Simulation summary

r²SCAN molecular dynamics run on amorphous SiO₂ bearing F, in a rearranged configuration, one impact of a neutral 50 eV Ar atom, impact at θi = 30°, aimed 1.24 Å off O lying 2.6 Å below the top and 1.90 Å off Si lying 4.0 Å below the top, slab held at 0 K (remark: not checked against measurements; the slab is thin for this impact; one trajectory, not a mean; a learned potential made the glass) finished: kinetic energy of the transmitted Ar = 26.53 eV, share of its energy that the transmitted Ar keeps = 53.1 %, exit angle of the transmitted Ar (from the normal) = 24 degrees, scattering angle of the transmitted Ar (from its incident direction) = 34 degrees
DD-r²SCAN run on m-hafnium oxide, pair made of a Ta atom occupying a Hf lattice site and a Sn atom occupying a Hf lattice site, total magnetization (μB): 0 for q = +1, 1 for q = 0, metastable minimum for q = 0 (remark: one charge is never the lowest (negative U); such values missed their lab check) finished: full width at half maximum of the emission band at 0 K for electron capture at charge +1 = 0.51 eV
DD-PBE0 on HSE06 geometries run on BN [F-43m], vacancy of N next to interstitial H, charge +1, spin 1/2, about C3v symmetry, nucleus: B with 1 H at 1.22 Å and 3 N at 1.54 Å, 1.22 Å from the atom with the most spin finished: isotropic component of the boron-11 hyperfine interaction = 139 MHz, ¹¹B anisotropic hyperfine constant b (A∥ = a + 2b) = 19.1 MHz, ¹¹B nuclear quadrupole coupling eQV_zz/h = -0.66 MHz, Voronoi spin population of the atom = 0.132 electrons
HSE06 run on tetragonal MgZnSe₂ [P4̄m2], Ge atom occupying a Se lattice site, chemically ordered alloy (remark: a charge may not be stable; the host's gap may be too narrow) finished: (2+/+) thermodynamic transition level above the valence band edge = 0.85 eV, (2+/+) thermodynamic transition level below the conduction band edge = 2.09 eV, (+/0) thermodynamic transition level above the valence band edge = 1.03 eV, (+/0) thermodynamic transition level below the conduction band edge = 1.92 eV
r²SCAN ΔSCF on r²SCAN+rVV10 geometries run on clean Si-Co-Si trilayer-terminated CoSi₂(111), Co atom (bonded to 4 C and Co, and to Si of the surface) of intact adsorbed Co2(CO)8, surface coverage 0.91 nm⁻² (remark: its lab check passed, but had no case like this; at best metastable, as a reacted form is lower; less sure for a transition metal in a compound) finished: Co 2p3/2 core-level shift with respect to the substrate line = 1.85 eV, Co 2p3/2 BE shift from the substrate line (initial-state part only) = 1.83 eV, final-state relaxation term in BE(Co 2p3/2) − BE(substrate Co 2p3/2) = 0.02 eV
collision-limit rate theory on ωB97M-V//ωB97X-D3(BJ) run on gas-phase conversion of Rh(CH₃O)Cl₂ to Rh(CH₃O)₂Cl via protonolysis by CH₃OH with release of HCl (remark: this method missed its lab check on rates; no saddle was found, and the real rate may be far lower) finished: log10 of an upper limit on the reaction probability per collision at 100 °C in the high-pressure limit = -5.2, log10 of an upper limit on the reaction probability per collision at 200 °C in the high-pressure limit = -4.4, log10 of an upper limit on the reaction probability per collision at 300 °C in the high-pressure limit = -3.9, log10 of an upper limit on the reaction probability per collision at 400 °C in the high-pressure limit = -3.5
G0W0@ωB97X-D3(BJ)//ωB97X-D3(BJ) run on gaseous MoCl5(OH), name: pentachloro(hydroxo)molybdenum (remark: not checked against measurements) finished: binding energy of occupied level 7 counted down from the HOMO, degenerate levels counted once = 13.4 eV, binding energy of occupied level 8 counted down from the HOMO, degenerate levels counted once = 13.9 eV, binding energy of occupied level 9 counted down from the HOMO, degenerate levels counted once = 14.2 eV, binding energy of occupied level 10 counted down from the HOMO, degenerate levels counted once = 14.7 eV, binding energy of occupied level 11 counted down from the HOMO, degenerate levels counted once = 15.0 eV, binding energy of occupied level 12 counted down from the HOMO, degenerate levels counted once = 15.1 eV
r²SCAN on r²SCAN+rVV10 geometries run on O-covered Ir(111) (0.25 ML, fcc sites, 2×2), surface O atom (bonded to Ir, and to C of the adsorbate; 0.8 Å above the adsorbate-free surface's top heavy atom) beside intact adsorbed C2H2, surface coverage 0.98 nm⁻² (remark: a bond of the surface opens) finished: ground-state partial charge on O from Bader analysis = -1.08 e, Q_Bader of O (final state, incl. core-hole charge) = -0.72 e
ωB97M-V//r²SCAN+rVV10 run on α-AlF3(11-20), ligand transfer F* + SiCl2(CH3)2 → Cl* + SiFCl(CH3)2, which hands Cl to a top Al atom (originally bonded to 5 F), 1.39 nm² cell (remark: not checked against measurements) finished: pre-reaction adsorption energy, negative for a bound state = -1.15 eV, energy of the separated products relative to the separated reactants = -0.21 eV, reaction energy before product desorption, relative to the separated reactants = -1.12 eV, desorption energy (E_des) of the gas-phase product = 0.91 eV
r²SCAN with a full core hole run on amorphous Ga-Zn-O with Ga:Zn = 1:1, O atom (neighbours Ga at 1.90 Å (which has 4 O), Ga at 1.97 Å (5 O), Zn at 2.01 Å (4 O), Zn at 2.12 Å (5 O)), defect-free melt-quenched model 2, after rearrangement to a lower-energy configuration, 1 eV broadening, energies calibrated against the measured peak of ZnO (remark: not checked against measurements; a learned potential made the glass) finished: absolute height of the 1st of 3 peaks in the oxygen K-edge absorption spectrum = 1.34 Mb, σ_peak (O K-edge, 2nd of 3 peaks) = 1.07 Mb, peak absorption cross section σ_peak at the oxygen K edge (3rd peak out of 3) = 0.40 Mb
HSE06 at r²SCAN's lattice run on 3C-SiC [F-43m], interstitial C, 3C polytype, charge 0, D2d symmetry (remark: the ground state's spin is unsure) finished: bond length r(C–C) in the defect center = 1.372 Å
optB88-vdW//rev-vdW-DF2 run on CHC(CF₃)O* + O* → CC(CF₃)O* + OH* on Rh(100) (remark: not checked against measurements) finished: energy of reaction with all species adsorbed separately = 0.26 eV
GGA-PBEsol run on AlSb [F-43m], in shear on (111) along [11-2], other stresses relaxed (remark: not checked against measurements) finished: critical engineering shear strain at the stress peak = 24.5 %
RPBE ΔSCF on r²SCAN+rVV10 geometries run on clean TiN(100), Zn atom (in C2H5Zn; bonded to C, and to 2 Ti of the surface) of the adsorbed product of the step ZnEt2 → ZnEt* + Et*, surface coverage 0.86 nm⁻² (remark: its lab check passed, but had no case like this; its calibration, in a metal, may not carry over; the product may have lower forms) finished: binding energy of the Zn 2p3/2 photoemission line (zero at the Fermi level, calibrated using one measured line) = 1021.37 eV
HSE06 run on zinc-blende GaP [F-43m], Si on Ga's site next to interstitial H, charge +1, spin 1/2, about C3v symmetry, nucleus: Si with 1 H at 1.63 Å and 3 P at 2.24 Å, part of the defect, 3.25 Å from the atom with the most spin (remark: this charge is never the stable one; the isotropic part lacks core polarization) finished: smallest-magnitude principal value of the ²⁹Si hyperfine tensor = -258 MHz, intermediate-magnitude principal value of the ²⁹Si hyperfine tensor = -258 MHz, ²⁹Si A-tensor eigenvalue of greatest magnitude = -384 MHz
LC-ωPBE-D3(BJ)/SMD//B3LYP-D4 with no outer waters run on the aqueous conversion of [Zr(HPO4)2(OH)(H2O)2]⁻ (pentagonal bipyramidal, singlet, ligand bound by 4 phosphoryl O, protonated at phosphoryl O ×2) to [Zr(HPO4)2(OH)(H2O)3]⁻ (pentagonal bipyramidal, singlet, ligand bound by 3 phosphoryl O, protonated at phosphoryl O ×2), balanced by liquid water; ligand, in any protonation state: phosphate (remark: not checked against measurements) finished: Gibbs energy change under standard-state conditions at 25 °C = 6.8 kJ/mol
r²SCAN+rVV10 run on charge-compensated La-doped tetragonal Hf₀.₅Zr₀.₅O₂ (P42/nmc) with La on 12.5% of cation sites and vacancies on 3.12% of O sites, polar-phase (111) in-plane lattice, ε∥ = -2%, this phase in its lowest-energy epitaxial orientation, single quasirandom Hf₁₄Zr₁₄La₄O₆₂ supercell (remark: the tetragonal cell is distorted, and is tetragonal only on average) finished: average bond distance of La to its bonded neighbors = 2.443 Å
r²SCAN run on theta-alumina [C2/m], pair made of a vacancy on the O sublattice and a Mg atom occupying an Al lattice site, ground-state structure at each charge state q (remark: not checked against measurements) finished: relaxation volume in charge state -1 with the Fermi level at the valence band maximum = 2.6 Å3, relaxation volume in charge state -1 with the Fermi level at the conduction band minimum = -4.6 Å3, rate of change of the formation energy with equibiaxial tensile strain in (001), charge -1, Fermi level at the top of the valence band = -30 meV/%, strain coefficient of the formation energy for uniaxial stress along [100], tension positive, charge state q = -1, EF = VBM = -25 meV/%
RPBE//rev-vdW-DF2 run on the reaction N2H4* → NH2NH* + H* on Ru(10-15) precovered with 1.8 PhEt per nm², 1.69 nm² cell, PhEt: ethylbenzene (remark: not checked against measurements) finished: energy of reaction with all species adsorbed separately = -0.38 eV
HSE06 (relaxed in HSE06) + transition-state theory with r²SCAN prefactors run on an O vacancy in amorphous In-Ga oxide (In:Ga = 1:1), 180-atom sample no. 1 (remark: a learned potential made the glass; not checked against measurements) finished: log10 D (cm²/s) at 100 °C, q = +2 = -21.0, log10 D (cm²/s) at 200 °C, q = +2 = -16.9
HSE06 run on (V_O + H) near the interface of In₀.₅Ga₀.₅As(110) with overlying Al₂O₃, interface 1: top In₀.₅Ga₀.₅As(110) face/a-Al₂O₃, site 0.3 Å into the Al₂O₃ (remark: one site in one model; includes a wider rearrangement of the stack; the passivant doesn't stay bonded at the defect; its depth differs with its charge; not checked against measurements) finished: defect passivation energy with a reservoir of H₂ molecules and a mid-gap Fermi level in In₀.₅Ga₀.₅As (negative for an exothermic reaction) = -0.42 eV
HSE06 on r²SCAN geometries run on amorphous Ga-Zn-O with Ga:Zn = 1:2, Zn atom (bonded to 4 O; 3.68 Å from the defect) at an O vacancy (charge 0; the missing O was bonded to 2 Ga and 1 Zn; nearest metals Zn at 1.5 Å, Ga at 1.9 Å, Ga at 2.4 Å, Ga at 2.9 Å and Zn at 3.2 Å) (remark: such values missed their lab check; a learned potential made the glass; includes a lasting rearrangement of the glass) finished: zinc-67 quadrupolar coupling C_Q = 33.9 MHz
PBEsol ΔSCF on r²SCAN+rVV10 geometries run on amorphous Si₃N₄ with areal densities of 4.3 × 10¹⁴ NH₂/cm² and 4.3 × 10¹⁴ NH/cm², Si atom (in a molecule with no bond to the surface; bonded to N and 3 C) of intact adsorbed SiMe3(NMe2), surface coverage 0.86 nm⁻² (remark: not checked against measurements; one small patch, and a learned potential made the glass; the surface is metastable, as it has a lower form) finished: Si 2p3/2 XPS chemical shift vs. Si bonded to N and 3 C in gas-phase DMATMS = -0.64 eV
B3LYP-D4/C-PCM run on the first transition state in the aqueous cleavage of the Sn-O bond of Sn(OH)3-OGa(OH)2(H2O) (a cluster model of an oxide of In, Ga, Zn or Sn, such as IGZO or ITO) by H2O2 (keeping its O-O bond), 3 further explicit waters, etchant at 1 mol/L, a path on which the metal first binds the new group; at this point: Sn-O forms finished: ∠(forming bond, bond to LG) = 74 deg
r²SCAN run on Al3Zr [I4/mmm], free-standing 0.83 nm thick (101) film, D023 structure, 17 atomic layers, both faces Al-terminated and cut 0.49 Å above the next Al layer, 300 K, current along [010] (remark: not checked against measurements) finished: ballistic electrical conductance per unit width with a rigid -0.2 eV shift of the Fermi level = 4.22 G₀/nm, ballistic electrical conductance per unit width with a rigid -0.1 eV shift of the Fermi level = 4.18 G₀/nm, ballistic electrical conductance per unit width with a rigid +0.1 eV shift of the Fermi level = 3.98 G₀/nm, ballistic electrical conductance per unit width with a rigid +0.2 eV shift of the Fermi level = 4.30 G₀/nm
DD-PBE0 on HSE06 geometries run on wurtzite aluminum nitride, Zn atom occupying an Al lattice site, charge +1, spin 1, about Cs symmetry, nucleus: N with 4 Al at 1.88 to 1.91 Å, 2.98 Å from the atom with the most spin, mean of 3 alike finished: a_iso(¹⁴N) = 0.93 MHz, axial part b of the ¹⁴N hyperfine interaction (A∥ = a_iso + 2b) = 1.38 MHz, quadrupolar coupling constant CQ for nitrogen-14 = 0.36 MHz, Voronoi spin population of the atom = 0.048 electrons
HSE06 run on wurtzite gallium nitride [P6₃mc], pair made of a Zn atom occupying a Ga lattice site and a Zn atom occupying a Ga lattice site, charge 0, spin 1, about Cs symmetry, nucleus: Ga with 4 N at 1.92 to 1.96 Å, 3.83 Å from the atom with the most spin (remark: probably depends on the cell's size; the isotropic part lacks core polarization) finished: smallest-magnitude principal value of the ⁶⁹Ga hyperfine tensor = -37.0 MHz, intermediate-magnitude principal value of the ⁶⁹Ga hyperfine tensor = -39.1 MHz, gallium-69 hyperfine parameter along the principal axis of strongest coupling = -40.4 MHz
HSE06 run on orthorhombic silicon carbodiimide nitride (Si₂CN₄) [Aea2], Pt atom occupying a Si lattice site, using elemental reference phases for the atomic chemical potentials (remark: a hybrid suits this metal reservoir poorly; not checked against measurements) finished: midgap formation energy = 7.22 eV, most stable charge state with the Fermi level at midgap = -1 e, defect formation energy ΔHD,q (q = +1, EF = EV) = 7.32 eV, defect formation energy ΔHD,q (q = 0, EF = EV) = 7.94 eV, defect formation energy ΔHD,q (q = -1, EF = EV) = 10.11 eV, defect formation energy ΔHD,q (q = -2, EF = EV) = 13.61 eV
optB88-vdW//rev-vdW-DF2 run on decomposition of surface-bound SiH₂I₂ to surface-bound SiHI₂ and H on Si-terminated MnP-type RhSi(011) (b < a < c) bearing a Cl precoverage of 8.8 per nm², A = 1.58 nm² (remark: the same calculation in rev-vdW-DF2 missed its lab check on clean surfaces' barriers; no saddle, and the path may rise further) finished: forward barrier on the proposed reaction coordinate, measured from the adsorbed reactant = 0.51 eV, maximum energy along the proposed path relative to the separately adsorbed products = 1.35 eV
r²SCAN + one-dimensional multiphonon theory with HSE06 coupling run on alpha-germanium, pair made of a Li interstitial defect and a lattice vacancy, total magnetization (μB): 1 for q = -2, 0 for q = -3 (remark: less sure for a partly filled level; the carrier changes its orbital on the way; depends on the cell's size; from an extrapolated curve; other routes probably dominate; such values missed their lab check badly, and real capture can be far faster) finished: hole-capture cross section of the -3 charge state at 300 K, direct multiphonon process = 2.9e-23 cm²
PBE0-D3(BJ)//ωB97X-D3(BJ) run on the gas-phase dissociative ionization e⁻ + V(NtBu)H3 → VH3⁺ (rearranged) + NtBu + 2 e⁻ (remark: not checked against measurements) finished: 0 K thermochemical threshold energy = 10.80 eV
PBE0-D3(BJ)/SMD//B3LYP-D4 run on GeF₃-NHGe(OH)₃ + H2O reaction (aq, Ge–N cleavage, cluster model of oxidized Ge nitride surface), +3 explicit H2O, pure H2O, associative, not the lowest path found (remark: this method missed its lab check; rough, as a constrained structure stands in for a saddle) finished: Δ‡G at 25 °C (greatest increase from the reactants or any preceding local minimum) = 39.7 kJ/mol